Simulation summary

When calcium yttrium tin nitride (Ca2YSnN) (space group P4/mmm) is calculated with DFT-r2SCAN, the tin electric field gradient (Vzz) is -6.04 ×10²¹ V/m², the quadrupole asymmetry parameter for tin is 0.00, the nitrogen electric field gradient (Vzz) is -0.59 ×10²¹ V/m², the quadrupole asymmetry parameter for nitrogen is 0.00, the magnitude of the N quadrupole coupling constant is 0.294 MHz and the position of the highest-frequency peak in the nitrogen NQR spectrum is 0.220 MHz.
We ran DFT-r2SCAN on intermetallic CaNi2Ga2 (space group I4/mmm) and found that its Fermi-level density of states is 0.48 per eV per atom.
When calcium palladium germanide (Ca4PdGe3) (space group Pmm2) is calculated with DFT-r2SCAN, the average volume of calcium atoms by Bader partitioning is 15.4 Å^3, the average volume of palladium atoms by Bader partitioning is 34.5 Å^3 and the average volume of germanium atoms by Bader partitioning is 34.2 Å^3.
When BaO6SnTe (space group P312) is calculated with DFT-r2SCAN, the average volume of barium atoms by Bader partitioning is 26.2 Å^3, the average volume of tin atoms by Bader partitioning is 10.2 Å^3, the average volume of tellurium atoms by Bader partitioning is 8.7 Å^3 and the average volume of oxygen atoms by Bader partitioning is 16.3 Å^3.
We ran r2SCAN+rVV10 on strontium bismuth antimonide (SrBiSb) (space group Cmcm) and found that its imaginary dielectric function ε2 (interband only) at 3 eV is 9.2 and its imaginary dielectric function ε2 (interband only) at 5 eV is 7.2.
When Sr2IrPt3Ga4 (space group P-4m2) is calculated with DFT-r2SCAN, the bandgap calculated with spin–orbit coupling (SOC) is 0.00 eV.
When Cl2O2Sr2Zn (space group I4/mmm) is calculated with DFT-r2SCAN, the average volume of strontium atoms by Bader partitioning is 16.9 Å^3, the average volume of zinc atoms by Bader partitioning is 9.5 Å^3, the average volume of oxygen atoms by Bader partitioning is 13.3 Å^3 and the average volume of chlorine atoms by Bader partitioning is 28.3 Å^3.
We ran r2SCAN+rVV10 on barium bromosilicate (Ba5SiO4Br6) (space group C2/c) and found that its bulk modulus is 35.7 GPa.
We ran r2SCAN+rVV10 on Cl7Cs2Ge2Rb (space group C2/m) and found that its mh* along a is 0.25 mₑ, its hole effective mass along the b axis is 0.26 mₑ and its effective mass of holes along c* is 14 mₑ.
We ran r2SCAN with spin–orbit coupling on platinum titanium sulfide (Pt2TiS6) (space group C2/m) and found that its hole-band spin splitting is 0.00 meV, its k-linear spin-splitting coefficient of the valence band is 0.00 eV Å, its conduction-band spin splitting is 0.00 meV and its conduction band spin splitting parameter αc is 0.00 eV Å.
When intermetallic MgCr2Pd8 (space group C2/m) is calculated with DFT-r2SCAN, the largest sphere-integrated spin magnetic moment is 3.25 μ_B.
When ScAu3 (space group I4/mmm) is calculated with DFT-r2SCAN, the average partial charge on scandium by Bader partitioning is 1.73 e and the average partial charge on gold by Bader partitioning is -0.58 e.
When intermetallic La2MgCo2 (space group Immm) is calculated with DFT-r2SCAN, the Fermi-level DOS projected onto La 5d orbitals (per eV per La atom) is 0.50, the Fermi-level DOS projected onto La 4f orbitals (per eV per La atom) is 0.046 and the Fermi-level DOS projected onto Co 3d orbitals (per eV per Co atom) is 0.40.
We ran DFT-r2SCAN on intermetallic Ti6Pd5Au (space group Cmmm) and found that its magnitude of ms(Ti) with SOC is 0.68 μ_B.
When O10P2Sn5 (space group P-1) is calculated with DFT-HSE06, the computed minimum vertical gap between the valence and conduction bands is 3.54 eV, the bandgap calculated with spin–orbit coupling (SOC) is 3.53 eV and the computed lowest direct energy gap with spin–orbit effects is 3.53 eV.
We ran DFT-r2SCAN on Ti5Nb2Mo2 (space group C2/m) and found that its Fermi-level density of states is 1.25 per eV per atom.
We ran r2SCAN+rVV10 on CH5B9Br5Cs (space group P4/nmm) and found that its ΔE_hull is 52 meV atom⁻¹, its cohesive energy (E_coh) is 4.47 eV/atom and its crystallographic density Dx is 2.95 g/cm^3.
When intermetallic TaRu2Zn (space group P4/mmm) is calculated with DFT-r2SCAN, the electronic density of states N(EF) with SO coupling is 0.60 per eV per atom and the E_coh (SOC) is 5.65 eV/atom.
When intermetallic CoPt6Cu (space group P4/mmm) is calculated with DFT-r2SCAN, the electronic density of states N(EF) with SO coupling is 0.77 per eV per atom and the E_coh (SOC) is 5.05 eV/atom.
We ran DFT-r2SCAN on holmium aluminum fluoride (HoAlF6) (space group Fm-3m) (remark: 4f levels left out) and found that its ΔE_hull is 48 meV atom⁻¹ and its crystallographic density Dx is 4.10 g/cm^3.
We ran r2SCAN+rVV10 on potassium lanthanum neodymium telluride (K3La2NdTe6) (space group C2/m) and found that its Nd–Te nearest-neighbor distance is 3.19 Å, its La–Te nearest-neighbor distance is 3.23 Å and its K–Te nearest-neighbor distance is 3.50 Å.
We ran r2SCAN+U on titanium oxide (Ti5O8) (space group P1) and found that its spontaneous magnetization is 0.22 T.
We ran r2SCAN+U on thallium molybdenum fluoride (TlMoF6) (space group C2/m) and found that its effective mass of holes at 5° to the bc-plane normal is 2.4 mₑ, its mh* (5° from c) is 3.2 mₑ and its hole effective mass along the b axis is 47 mₑ.
When Al2Fe2Ir2TaTi (space group P-4m2) is calculated with DFT-r2SCAN, the Fermi-level density of states is 0.25 per eV per atom.